Q: What does r2SCAN give for Cu1 Gd1 O1 Se1 (P4/nmm, no. 129) (remark: without LO-TO splitting)?
A: The highest Γ-point phonon frequency is 503 1/cm.

Task: estimate the PBEsol result for B4 Ni1 (R-3m, no. 166) (-1% (0001) biaxial strain) (remark: without LO-TO splitting).
Answer: highest Γ-point phonon frequency 959 1/cm

Q: What does CHGNet 0.3.0 (machine-learned potential) give for C1 Nb2 (P-3m1, no. 164) (remark: without LO-TO splitting)?
A: The highest Γ-point phonon frequency is 405 1/cm.

Task: estimate the HSE06 result for FeAuF6 (R-3) (remark: without LO-TO splitting).
Answer: highest Γ-point phonon frequency 586 1/cm

Q: What does PET-OMAD-S (machine-learned potential) give for Be1 Pb1 Sb2 (I-42d, no. 122) (+1% (100) biaxial strain) (remark: without LO-TO splitting)?
A: The highest Γ-point phonon frequency is 486 1/cm.

Task: estimate the PBEsol result for Al8 Rh1 Ti2 (P4/mmm, no. 123) (remark: without LO-TO splitting).
Answer: highest Γ-point phonon frequency 373 1/cm

Task: estimate the r2SCAN result for As4 Cu2 Ge1 Si1 (I-42m, no. 121) (remark: without LO-TO splitting).
Answer: highest Γ-point phonon frequency 409 1/cm

Q: What does r2SCAN give for Li2 S1 Te3 Tl2 (C2, no. 5) (under biaxial strain of +1% in the (001) plane, other dimensions fixed) (remark: without LO-TO splitting)?
A: The highest Γ-point phonon frequency is 354 1/cm.

Task: estimate the r²SCAN+rVV10 result for Ge1 Sb1 Sc1 Se4 (R3m, no. 160) (remark: without LO-TO splitting).
Answer: highest Γ-point phonon frequency 281 1/cm

Task: estimate the r2SCAN result for Cs1 H2 K1 S2 (Pm, no. 6) (-1% (100) biaxial strain) (remark: without LO-TO splitting).
Answer: highest Γ-point phonon frequency 2658 1/cm

Q: What does PBEsol give for Ag1 Ga3 Sc2 (Pmm2, no. 25) (remark: without LO-TO splitting)?
A: The highest Γ-point phonon frequency is 249 1/cm.

Task: estimate the optPBE-vdW result for BaMgIn2 (Fm-3m) (remark: without LO-TO splitting).
Answer: highest Γ-point phonon frequency 116 1/cm

Q: What does MACE-MPA-0+D3(BJ) (machine-learned potential) give for Al1 O6 Sc1 W1 (P-31c, no. 163) (remark: without LO-TO splitting)?
A: The highest Γ-point phonon frequency is 794 1/cm.

Task: estimate the PBEsol result for VCrO2 (R-3m) (on the lattice of VMoO2) (remark: without LO-TO splitting).
Answer: highest Γ-point phonon frequency 602 1/cm

Q: What does PET-OMat-S (machine-learned potential) give for RbKS5 (Cm) (remark: without LO-TO splitting)?
A: The highest Γ-point phonon frequency is 488 1/cm.

Task: estimate the PBEsol result for Fe1 In1 Rh2 (P4/mmm, no. 123) (-4.5% [100] uniaxial strain) (remark: without LO-TO splitting).
Answer: highest Γ-point phonon frequency 234 1/cm